Computed values

crystal, case, method, remark, result
"low-density a-InGaZnO4 containing one V_O, ρ = 5.24 g cm⁻³", averaged over 7 sites whose O site has 2 Ga and 1 Zn neighbours, DFT-HSE06, a learned potential made the glass; probably too shallow; leaves out levels buried in the valence band, "ε_def − E_CBM (occupied Kohn-Sham level), q = 0 -1.81 eV"
H at an interstitial site in amorphous In-Ga-Zn oxide (In:Ga:Zn = 1:1:2 at. ratio), averaged over sites, DD-PBE0, "a learned potential made the glass; not checked against measurements; leaves out levels buried in the valence band, so may be too shallow; some of its traps are shallow in r2SCAN, and may ionise in a larger cell", "filled Kohn-Sham defect level relative to the conduction band minimum (charge -1, as a hydroxyl beside two trapped electrons) -1.65 eV"
oxygen vacancy (V_O) in amorphous gallium zinc oxide with Ga:Zn = 1:1, averaged over sites, HISS, "a learned potential made the glass; leaves out levels buried in the valence band, so may be too shallow", "ε_def − E_CBM (occupied Kohn-Sham level), q = 0 -2.79 eV"
oxygen vacancy (V_O) in amorphous indium gallium oxide with In:Ga = 3:1, averaged over sites, DFT-HSE06, "a learned potential made the glass; probably too shallow; leaves out levels buried in the valence band, so may be too shallow; some of its traps are shallow in r2SCAN, and may ionise in a larger cell", "ε_def − E_CBM (occupied Kohn-Sham level), q = 0 -0.97 eV"